AgSnY(21-31) (P-62m) was studied in DFT-r2SCAN, where its surface formation energy equals 1.16 J/m². The (211) surface of Cu2O (Pn-3m) was studied in DFT-r2SCAN (remark: may be polar), where its surface formation energy equals 1.12 J/m². Within DFT-r2SCAN, Al3C3Dy(0001) (P63/mmc) (remark: may be polar) is found to have a surface formation energy of 1.93 J/m². Ir2Mo(010) (Pnma) was studied in DFT-r2SCAN, where its surface formation energy equals 2.89 J/m². Within r2SCAN+D4, the (0001) surface plane of terbium monobromide (TbBr) (R-3m) is found to have a surface formation energy of 0.09 J/m². Within DFT-r2SCAN, CrHg8O16Zn7(01-12) (R-3m) is found to have a surface formation energy of 0.46 J/m². The (0001) surface of Zr5CuIn3 (P-62m) was studied in DFT-r2SCAN, where its surface formation energy equals 1.59 J/m². Within DFT-r2SCAN, Aurivillius-phase strontium bismuth tantalum oxide(100) (Cmc21) (different surface termination) is found to have a surface formation energy of 1.29 J/m². ErZn12(100) (I4/mmm) was studied in DFT-r2SCAN, where its surface formation energy equals 1.18 J/m². The (100) surface of Ca12Al14O33 (I-4) was studied in DFT-r2SCAN, where its surface formation energy equals 1.17 J/m². Within DFT-r2SCAN, the (20-1) surface of ZnNi2O3(O2) (C2/m) is found to have a surface formation energy of 0.48 J/m². Within DFT-r2SCAN, Ge4Sc2Ti3(30-2) (P21/c) is found to have a surface formation energy of 1.68 J/m². Within DFT-r2SCAN, Au2Mg3Zn(010) (Cmmm) is found to have a surface formation energy of 0.88 J/m². Within DFT-r2SCAN, Hf2N3Zr2(101) (C2/m) is found to have a surface formation energy of 1.74 J/m². The (112) surface of GeSiS4 (I-4) was studied in DFT-r2SCAN, where its surface formation energy equals 0.62 J/m². Within r2SCAN+rVV10, AlInN2(210) (Pna21) is found to have a surface formation energy of 2.11 J/m².